Computed values

When an isolated system of one neutral argon atom and one neutral krypton atom (lowest electronic state found, relative to the separate atoms) is calculated with scalar-relativistic r2SCAN (remark: this method missed its lab check on noble gases' repulsion below 80 eV), the interaction potential at an internuclear distance of 0.5 Å is 1245.9 eV, the interaction potential at an internuclear distance of 0.6 Å is 709.6 eV, the interaction potential at an internuclear distance of 0.7 Å is 444.2 eV, the interaction potential at an internuclear distance of 0.8 Å is 294.5 eV, the interaction potential at an internuclear distance of 0.9 Å is 200.0 eV and the interaction potential at an internuclear distance of 1 Å is 136.7 eV.

When an isolated system of one neutral rubidium atom and one neutral palladium atom (lowest electronic state found, relative to the separate atoms) is calculated with scalar-relativistic ωB97M-V (remark: not checked against measurements), the interaction potential at an internuclear distance of 1.3 Å is 48.18 eV, the interaction potential at an internuclear distance of 1.4 Å is 30.63 eV, the interaction potential at an internuclear distance of 1.5 Å is 19.27 eV, the interaction potential at an internuclear distance of 1.6 Å is 11.90 eV, the interaction potential at an internuclear distance of 1.8 Å is 4.136 eV and the interaction potential at an internuclear distance of 2 Å is 1.037 eV.

When an isolated system of one neutral sulfur atom and one neutral bromine atom (lowest electronic state found, relative to the separate atoms) is calculated with scalar-relativistic Hartree-Fock (remark: not checked against measurements), the interaction potential at an internuclear distance of 1.8 Å is 0.869 eV and the interaction potential at an internuclear distance of 2 Å is -0.721 eV.

When an isolated pair of neutral Mo and Ag atoms (lowest electronic state found, relative to the separate atoms) is calculated with scalar-relativistic ωB97M-V (remark: not checked against measurements), the interaction potential at an internuclear distance of 0.3 Å is 11541.8 eV, the interaction potential at an internuclear distance of 0.35 Å is 7939.3 eV, the interaction potential at an internuclear distance of 0.4 Å is 5468.6 eV, the interaction potential at an internuclear distance of 0.45 Å is 3877.1 eV, the interaction potential at an internuclear distance of 0.5 Å is 2845.4 eV and the interaction potential at an internuclear distance of 0.6 Å is 1631.5 eV.

We ran scalar-relativistic Hartree-Fock on an isolated system of one neutral phosphorus atom and one neutral tungsten atom (lowest electronic state found, relative to the separate atoms) (remark: not checked against measurements) and found that its interaction potential at an internuclear distance of 0.25 Å is 10305.7 eV, its interaction potential at an internuclear distance of 0.3 Å is 6561.6 eV, its interaction potential at an internuclear distance of 0.35 Å is 4393.7 eV, its interaction potential at an internuclear distance of 0.4 Å is 3054.6 eV, its interaction potential at an internuclear distance of 0.45 Å is 2167.9 eV and its interaction potential at an internuclear distance of 0.5 Å is 1558.7 eV.

When an isolated system of one neutral argon atom and one neutral rubidium atom (lowest electronic state found, relative to the separate atoms) is calculated with scalar-relativistic PBE0 (remark: not checked against measurements), the interaction potential at an internuclear distance of 0.5 Å is 1266.5 eV, the interaction potential at an internuclear distance of 0.6 Å is 727.5 eV, the interaction potential at an internuclear distance of 0.7 Å is 458.3 eV, the interaction potential at an internuclear distance of 0.8 Å is 304.5 eV, the interaction potential at an internuclear distance of 0.9 Å is 206.2 eV and the interaction potential at an internuclear distance of 1 Å is 139.9 eV.

When an isolated pair of neutral Ne and Sb atoms (lowest electronic state found, relative to the separate atoms) is calculated with scalar-relativistic MP2 (remark: not checked against measurements), the interaction potential at an internuclear distance of 3 Å is 0.118 eV and the interaction potential at an internuclear distance of 3.25 Å is 0.047 eV.

When an isolated pair of neutral Li and Cl atoms (lowest electronic state found, relative to the separate atoms) is calculated with scalar-relativistic MP2 (remark: not checked against measurements), the interaction potential at an internuclear distance of 0.4 Å is 306.4 eV, the interaction potential at an internuclear distance of 0.45 Å is 224.0 eV, the interaction potential at an internuclear distance of 0.5 Å is 166.4 eV, the interaction potential at an internuclear distance of 0.6 Å is 97.06 eV, the interaction potential at an internuclear distance of 0.7 Å is 61.35 eV and the interaction potential at an internuclear distance of 0.8 Å is 41.75 eV.